First-principles data

Compound & Symmetry & System & Theory & Remark & Result \\
\hline
cubic Y2O3 & Ia-3 & N on O's site next to Si on Y's site, charge +3, spin 1/2, on the Y site with 6 O at a mean 2.28 Å, about C1 symmetry, nucleus: O with 1 N at 1.38 Å and 3 Y at 2.30 to 2.55 Å, 1.38 Å from the atom with the most spin & DD-PBE0 on HSE06 geometries & - & a_iso(¹⁷O) -20.3 MHz; anisotropic ¹⁷O hyperfine coupling constant b (A∥ = a + 2b) -35.4 MHz; oxygen-17 quadrupole coupling constant (QCC) -11.9 MHz; atomic spin population (Voronoi partitioning) 0.192 electrons \\
sapphire (Al2O3) & - & Re(Al) defect, charge +1, spin 3/2, about C3 symmetry, nucleus: O with 3 Al at 1.86 to 2.01 Å and 1 Re at 1.98 Å, 1.98 Å from the atom with the most spin, mean of 3 alike & PBEsol on HSE06 geometries & - & a_iso(¹⁷O) -0.53 MHz; anisotropic ¹⁷O hyperfine coupling constant b (A∥ = a + 2b) 3.34 MHz; atomic spin population (Voronoi partitioning) 0.148 electrons \\
rutile SnO2 & - & Pt(Sn) defect, charge +1, spin 1/2, about D2h symmetry, nucleus: O with 1 Pt at 2.00 Å and 2 Sn at 2.08 to 2.11 Å, 2.0 Å from the atom with the most spin, mean of 4 alike & hybrid DFT (HSE06) & - & a_iso(¹⁷O) -2.80 MHz; anisotropic ¹⁷O hyperfine coupling constant b (A∥ = a + 2b) -5.59 MHz; oxygen-17 quadrupole coupling constant (QCC) 8.39 MHz; asymmetry parameter η 0.78; atomic spin population (Voronoi partitioning) 0.028 electrons; l = 0 projected spin population in the atom's PAW sphere 0.001 electrons \\
alpha-quartz SiO2 & P3221, trigonal & Ir(Si) defect, charge -2, spin 1/2, about C1 symmetry, nucleus: O with 1 Si at 1.58 Å and 1 Ir at 1.99 Å, 1.99 Å from the atom with the most spin & r²SCAN on HSE06 geometries & in a test radical the isotropic part was over 25% off the all-electron value & a_iso(¹⁷O) -5.12 MHz; anisotropic ¹⁷O hyperfine coupling constant b (A∥ = a + 2b) -14.9 MHz \\
beta-Ga2O3 & - & (Fe(Ga) + Li(Ga)) complex, charge -1, spin 2, on the Ga site with 4 O at a mean 1.84 Å and the Ga site with 6 O at a mean 2.00 Å, about C1 symmetry, nucleus: O with 2 Ga at 1.86 to 1.94 Å and 1 Fe at 1.95 Å, 1.95 Å from the atom with the most spin & DD-PBE0 on HSE06 geometries & - & a_iso(¹⁷O) -16.8 MHz; anisotropic ¹⁷O hyperfine coupling constant b (A∥ = a + 2b) -2.99 MHz; oxygen-17 quadrupole coupling constant (QCC) 4.64 MHz; atomic spin population (Voronoi partitioning) 0.135 electrons \\
monoclinic ZrO2 & - & (Al(Zr) + C(O)) complex, charge +2, spin 1/2, on the O site with 3 Zr at a mean 2.09 Å, about C1 symmetry, nucleus: O with 1 Al at 1.88 Å and 3 Zr at 2.19 to 2.30 Å, 2.72 Å from the atom with the most spin & PBEsol on HSE06 geometries & - & a_iso(¹⁷O) -6.91 MHz; anisotropic ¹⁷O hyperfine coupling constant b (A∥ = a + 2b) -2.24 MHz; atomic spin population (Voronoi partitioning) 0.015 electrons \\
ZrSiO4 & I41/amd, tetragonal & Y(Zr) defect, charge +1, spin 1, about C1 symmetry, nucleus: O with 1 Si at 1.66 Å and 2 Zr at 2.13 to 2.81 Å, 5.08 Å from the atom with the most spin & r²SCAN on HSE06 geometries & in a test radical the isotropic part was over 25% off the all-electron value & a_iso(¹⁷O) -37.4 MHz; anisotropic ¹⁷O hyperfine coupling constant b (A∥ = a + 2b) -38.8 MHz \\
monoclinic HfO2 & P21/c & Tc on Hf's site, charge -1, spin 1, about C1 symmetry, nucleus: O with 3 Hf at 2.08 to 2.13 Å, 2.66 Å from the atom with the most spin & PBEsol on HSE06 geometries & - & a_iso(¹⁷O) -14.8 MHz; anisotropic ¹⁷O hyperfine coupling constant b (A∥ = a + 2b) -3.34 MHz; oxygen-17 quadrupole coupling constant (QCC) 1.20 MHz; atomic spin population (Voronoi partitioning) 0.053 electrons \\